DFT results

| formula | space group | functional | result |
|---|---|---|---|
| BaSeS2 | C2/c | r2SCAN+rVV10 | per-atom electron population of the occupied Ba(5p) states 6.0; normalized first moment of the occupied Ba 5p projected density of states about the VBM -12.68 eV; per-atom electron population of the occupied Se(4p) states 4.1; per-atom electron population of the occupied S(3p) states 4.8; normalized first moment of the occupied S 3p projected density of states about the VBM -2.58 eV |
| SrGeO3 (strontium germanate) | No. 15 | r²SCAN | per-atom electron population of the occupied Ge(4s) states 0.5; normalized first moment of the occupied Ge 4s projected density of states about the VBM -6.83 eV; per-atom electron population of the occupied Ge(4p) states 1.0; normalized first moment of the occupied Ge 4p projected density of states about the VBM -3.63 eV; per-atom electron population of the occupied O(2p) states 5.1; normalized first moment of the occupied O 2p projected density of states about the VBM -1.95 eV |
| Ba3Mg9Zn2 | Immm | r²SCAN | per-atom electron population of the occupied Ba(5p) states 6.0; occupied Ba 5p band center relative to the Fermi level -14.08 eV; per-atom electron population of the occupied Zn(3d) states 10; occupied Zn 3d band center relative to the Fermi level -7.18 eV |
| Ca2Au3Sn5 | No. 36 | r²SCAN | per-atom electron population of the occupied Au(5d) states 9.6; occupied Au 5d band center relative to the Fermi level -5.36 eV; per-atom electron population of the occupied Sn(5s) states 1.7; occupied Sn 5s band center relative to the Fermi level -7.30 eV; per-atom electron population of the occupied Sn(5p) states 2.9; occupied Sn 5p band center relative to the Fermi level -3.29 eV |
| La2MnFeO6 | P-1 | r2SCAN+U | per-atom electron population of the occupied La(5d) states 1.1; normalized first moment of the occupied La 5d projected density of states about the VBM -4.33 eV; per-atom electron population of the occupied La(4f) states 0.2; normalized first moment of the occupied La 4f projected density of states about the VBM -3.44 eV; per-atom electron population of the occupied Mn(3d) states 4.8; normalized first moment of the occupied Mn 3d projected density of states about the VBM -5.16 eV |
| TiFe3Ni12 | P4/mmm | r²SCAN | per-atom electron population of the occupied Ti(3d) states 3.0; occupied Ti 3d band center relative to the Fermi level -2.90 eV; per-atom electron population of the occupied Fe(3d) states 6.5; occupied Fe 3d band center relative to the Fermi level -3.86 eV; per-atom electron population of the occupied Ni(3d) states 8.8; occupied Ni 3d band center relative to the Fermi level -2.42 eV |
| Sr2Ir3Zn9 | No. 15 | r²SCAN | per-atom electron population of the occupied Ir(5d) states 8.7; occupied Ir 5d band center relative to the Fermi level -2.43 eV; per-atom electron population of the occupied Zn(3d) states 10; occupied Zn 3d band center relative to the Fermi level -7.42 eV |
| BaRh(PO4)2 | No. 12 | r²SCAN | per-atom electron population of the occupied O(2p) states 5.0; occupied O 2p band center relative to the Fermi level -3.82 eV |
| HfNiAl4 | No. 63 | r²SCAN | per-atom electron population of the occupied Hf(5d) states 3.2; occupied Hf 5d band center relative to the Fermi level -2.70 eV; per-atom electron population of the occupied Ni(3d) states 8.9; occupied Ni 3d band center relative to the Fermi level -3.00 eV; per-atom electron population of the occupied Al(3p) states 2.2; occupied Al 3p band center relative to the Fermi level -4.23 eV |
| RaLaNiRuO6 | I-4 | r2SCAN+U | per-atom electron population of the occupied Ru(4d) states 5.6; normalized first moment of the occupied Ru 4d projected density of states about the VBM -4.07 eV; per-atom electron population of the occupied O(2p) states 5.0; normalized first moment of the occupied O 2p projected density of states about the VBM -2.77 eV |
| V3RhAu | I4mm | r²SCAN | per-atom electron population of the occupied V(3d) states 3.9; occupied V 3d band center relative to the Fermi level -1.82 eV; per-atom electron population of the occupied Rh(4d) states 8.3; occupied Rh 4d band center relative to the Fermi level -3.00 eV; per-atom electron population of the occupied Au(5d) states 9.6; occupied Au 5d band center relative to the Fermi level -5.05 eV |
| Ca4SnAs | No. 123 | r²SCAN | per-atom electron population of the occupied Sn(5s) states 1.7; occupied Sn 5s band center relative to the Fermi level -7.46 eV; per-atom electron population of the occupied Sn(5p) states 4.6; occupied Sn 5p band center relative to the Fermi level -1.84 eV; per-atom electron population of the occupied As(4s) states 1.8; occupied As 4s band center relative to the Fermi level -11.17 eV |
| Ti9Ta4Al11 | No. 65 | r²SCAN | per-atom electron population of the occupied Ti(3d) states 3.0; occupied Ti 3d band center relative to the Fermi level -1.51 eV; per-atom electron population of the occupied Ta(5d) states 4.2; occupied Ta 5d band center relative to the Fermi level -2.18 eV; per-atom electron population of the occupied Al(3p) states 2.4; occupied Al 3p band center relative to the Fermi level -3.21 eV |
| V2OF5 | No. 1 | r2SCAN+U | per-atom electron population of the occupied V(3d) states 2.9; normalized first moment of the occupied V 3d projected density of states about the VBM -3.08 eV; per-atom electron population of the occupied O(2p) states 4.6; normalized first moment of the occupied O 2p projected density of states about the VBM -3.84 eV; per-atom electron population of the occupied F(2p) states 5.6; normalized first moment of the occupied F 2p projected density of states about the VBM -4.93 eV |
| La2Ir3PtGe4 | No. 115 | r²SCAN | per-atom electron population of the occupied La(5d) states 2.2; occupied La 5d band center relative to the Fermi level -2.90 eV; per-atom electron population of the occupied La(4f) states 0.2; occupied La 4f band center relative to the Fermi level -2.04 eV; per-atom electron population of the occupied Ir(5d) states 8.1; occupied Ir 5d band center relative to the Fermi level -2.97 eV |
| Sc11Pd4Ga9 | No. 65 | r²SCAN | per-atom electron population of the occupied Sc(3d) states 1.8; occupied Sc 3d band center relative to the Fermi level -2.06 eV; per-atom electron population of the occupied Pd(4d) states 9.2; occupied Pd 4d band center relative to the Fermi level -4.09 eV; per-atom electron population of the occupied Ga(4s) states 1.2; occupied Ga 4s band center relative to the Fermi level -6.55 eV |
| LaAg | Cmcm | r²SCAN | per-atom electron population of the occupied La(5d) states 2.2; occupied La 5d band center relative to the Fermi level -1.54 eV; per-atom electron population of the occupied La(4f) states 0.1; occupied La 4f band center relative to the Fermi level -1.57 eV; per-atom electron population of the occupied Ag(4d) states 9.7; occupied Ag 4d band center relative to the Fermi level -5.25 eV |
| NdTaO4 (neodymium tantalate) | No. 14 | r²SCAN | per-atom electron population of the occupied Nd(5d) states 1.1; normalized first moment of the occupied Nd 5d projected density of states about the VBM -2.44 eV; per-atom electron population of the occupied Ta(5d) states 2.3; normalized first moment of the occupied Ta 5d projected density of states about the VBM -3.43 eV; per-atom electron population of the occupied O(2p) states 4.9; normalized first moment of the occupied O 2p projected density of states about the VBM -1.91 eV |
| FeAl2S4 (iron thioaluminate) | No. 121 | r²SCAN | per-atom electron population of the occupied Fe(3d) states 6.4; normalized first moment of the occupied Fe 3d projected density of states about the VBM -2.93 eV; per-atom electron population of the occupied Al(3p) states 1.6; per-atom electron population of the occupied S(3p) states 4.8; normalized first moment of the occupied S 3p projected density of states about the VBM -3.56 eV |
| Yb2Zn3Ge3 | No. 12 | r²SCAN | per-atom electron population of the occupied Ge(4s) states 1.4; occupied Ge 4s band center relative to the Fermi level -8.83 eV; per-atom electron population of the occupied Ge(4p) states 3.5; occupied Ge 4p band center relative to the Fermi level -2.80 eV |
| TlLa3O6 | Cmc21 | r²SCAN | per-atom electron population of the occupied Tl(6s) states 0.8; normalized first moment of the occupied Tl 6s projected density of states about the VBM -5.07 eV; per-atom electron population of the occupied Tl(6p) states 0.8; normalized first moment of the occupied Tl 6p projected density of states about the VBM -2.16 eV; per-atom electron population of the occupied La(5d) states 1.1; normalized first moment of the occupied La 5d projected density of states about the VBM -1.74 eV |
| LiFeInF6 | No. 102 | r2SCAN+U | per-atom electron population of the occupied F(2p) states 5.7; normalized first moment of the occupied F 2p projected density of states about the VBM -5.10 eV |
| Ba6SeS5 | No. 12 | r2SCAN+rVV10 | per-atom electron population of the occupied Ba(5p) states 6.0; normalized first moment of the occupied Ba 5p projected density of states about the VBM -11.61 eV; per-atom electron population of the occupied Se(4p) states 5.5; normalized first moment of the occupied Se 4p projected density of states about the VBM -0.64 eV; per-atom electron population of the occupied S(3p) states 5.5; normalized first moment of the occupied S 3p projected density of states about the VBM -0.80 eV |
| CsMn(SeO4)2 | C2/m | r²SCAN | per-atom electron population of the occupied Cs(5p) states 6.0; normalized first moment of the occupied Cs 5p projected density of states about the VBM -6.45 eV; per-atom electron population of the occupied Mn(3d) states 4.9; normalized first moment of the occupied Mn 3d projected density of states about the VBM -3.02 eV; per-atom electron population of the occupied Se(4p) states 1.4; normalized first moment of the occupied Se 4p projected density of states about the VBM -6.54 eV |